Computed values

Zn5Ir4 (I4/mmm, tetragonal)
functional: r²SCAN
E_f: -0.16 eV/atom

AgRu5MoW (Amm2, orthorhombic)
functional: BEEF-vdW
theoretical Eg: 0.00 eV

InZrY2O (P4/mmm, tetragonal), neutral antisite Zr on the Y sublattice, supercell of 30 atoms
functional: OFR2
density of states within about 0.4 eV of the Fermi energy: 0.726 states/eV per atom

HfNb2N (P4/nmm), (100) surface, 8.1 Å film
functional: GGA-PBEsol
density of states within about 0.2 eV of the Fermi energy: 0.838 states/eV per atom

FeZrAs2 (P4/nmm), neutral As interstitial, 32-atom cell
functional: vdW-DF-cx
density of states within about 0.4 eV of the Fermi energy: 0.595 states/eV per atom

ZnTi6Te2 (P-62m, hexagonal), neutral missing Ti atom (11-fold site), supercell of 27 atoms
functional: GGA-PBEsol
density of states within about 0.4 eV of the Fermi energy: 0.860 states/eV per atom

Ag2CaSrAs2 (P-3m1, trigonal)
functional: GGA-PBEsol
C44: 29.80 GPa
νH: 0.258
longitudinal wave velocity of the polycrystalline aggregate: 4.162 km s⁻¹
vt (polycrystal): 2.376 km s⁻¹
Debye temperature derived from elastic moduli: 277.3 K

MnNiGe (Pnma), (001) surface, 10.5 Å film
functional: HSE
remark: doubtful: it includes the strain energy of another functional's geometry
surface energy σ: 1.54 J/m^2

stannite HgCu2GeS4, Pt substitutional on Hg, 1 out of 4
functional: BEEF-vdW
ΔE_sub: 0.57 eV

CoIrMnSi (Imm2, orthorhombic)
functional: r²SCAN
bulk modulus B0: 240 GPa

Ni12Pt3Fe (Fmmm, orthorhombic)
functional: GGA-PBEsol
density of states within about 0.4 eV of the Fermi energy: 1.341 states/eV per atom
degree of spin polarisation around EF: -49.88 %
largest on-site spin moment: 2.944 μ_B

Sr2Zn4AlSn3 (P-4m2)
functional: SG4
density of states within about 0.4 eV of the Fermi energy: 0.249 states/eV per atom

Hg4RbK3Cs4Te4 (P222, orthorhombic)
functional: GGA-PBEsol
conduction-band effective mass: 0.50 m_0

NbTaAl2O8 (P2, monoclinic)
functional: mBJ
strong-absorption onset (α = 10 μm⁻¹): 4.556 eV
optical reflectance for 589 nm light: 12.46 %
refractive index n (λ = 589 nm): 2.091
extinction coefficient κ (λ = 589 nm): 0.000
refractive index n (λ = 193 nm): 2.215
extinction coefficient κ (λ = 193 nm): 1.022

Co2WSi3 (P-4m2)
functional: HSE
theoretical max. energy gap near EF: 0.618 eV
theoretical HOMO-LUMO gap: 0.618 eV

Ga6ZnHf (P4/mmm, tetragonal)
functional: GGA-PBEsol
lattice parameter along the a axis: 5.876 Å
lattice parameter c: 3.836 Å

ramsdellite titanium(IV) oxide, Re substitutional on Ti, 1 out of 8
functional: GGA-PBEsol
M_tot per cell: 3 μ_B
largest on-site spin moment: 1.317 μ_B

C15 Rh2La, Ag substitutional on Rh, 1 out of 16
functional: r²SCAN
lattice parameter along the a axis: 7.678 Å
doped-site bond distance d_avg, averaged over the 6 nearest neighbours: 2.738 Å
per-atom volume change ΔV/V0: 1.040 %

Sb3Te2 (R-3m, rhombohedral), neutral antisite Sb on the Te sublattice, Te-rich limit, 65-atom supercell
functional: r²SCAN
defect formation enthalpy ΔHf: 0.74 eV

ZnY8P3Te4 (R-3m, rhombohedral), neutral missing Te atom (site 1 of 2), 32-atom supercell, elemental reference states
functional: PET-MAD-S 1.6 (machine-learned potential)
defect formation enthalpy ΔHf: 4.15 eV

Al2Zn4Ca (I4/mmm, tetragonal)
functional: HISS
density of states within about 0.4 eV of the Fermi energy: 0.337 states/eV per atom

ZnCdMg2O4 (P3m1, trigonal), F substitutional on O (next to 1 Cd and 3 Zn), 1 out of 16
functional: GGA-PBEsol
theoretical max. energy gap near EF: 0.459 eV
theoretical HOMO-LUMO gap: 0.000 eV

Sn3Pd2Y3 (P-62m, hexagonal)
functional: MACE-MPA-0 (machine-learned potential)
remark: without LO-TO splitting
highest phonon wavenumber at q = 0 (without LO–TO splitting): 159 cm^-1

WPdP2 (P63/mmc, hexagonal), Se substitutional on P, 1 out of 16
functional: SevenNet-0 (machine-learned potential)
ΔE_sub: 0.38 eV